{"formula": "ordered Al0.6Ga0.4P0.4As0.6", "sg": "Cm, no. 8", "xc": "DFT-r2SCAN", "volume [Å^3/atom]": 21.8}